Calculated properties

crystal  symmetry  functional  result
HfNb$_{2}$AlC$_{2}$  P6$_{3}$/mmc, hexagonal  DFT-PBEsol  elastic stiffness c33 329.6 GPa; elastic stiffness c44 159.6 GPa; Poisson's ratio (Voigt–Reuss–Hill average) 0.220
HfMo$_{2}$Ga$_{2}$  P4/mbm, tetragonal  DFT-PBEsol  elastic stiffness c33 313.1 GPa; elastic stiffness c44 121.1 GPa; Poisson's ratio (Voigt–Reuss–Hill average) 0.258; longitudinal sound velocity v$_{l}$ (polycrystalline) 5.598 km s⁻¹; transverse elastic wave velocity in the polycrystal 3.199 km s⁻¹; Debye temperature (elastic) 421.1 K
Cu$_{2}$PtNiAl$_{4}$  P4/mmm, tetragonal  DFT (r2SCAN)  elastic stiffness c33 189.7 GPa; elastic stiffness c44 112.0 GPa; ΔE$_{mix}$ vs. P4/mmm Pt$_{3}$NiAl$_{4}$ and P4/mmm Cu$_{3}$NiAl$_{4}$ -29.78 meV/atom; Poisson's ratio (Voigt–Reuss–Hill average) 0.333; longitudinal sound velocity v$_{l}$ (polycrystalline) 5.623 km s⁻¹; transverse elastic wave velocity in the polycrystal 2.813 km s⁻¹
Ti2TaMo3  P3m1  DFT-PBEsol  elastic stiffness c33 314.7 GPa; elastic stiffness c44 73.71 GPa; Poisson's ratio (Voigt–Reuss–Hill average) 0.355; longitudinal sound velocity v$_{l}$ (polycrystalline) 5.476 km s⁻¹; transverse elastic wave velocity in the polycrystal 2.599 km s⁻¹; Debye temperature (elastic) 347.2 K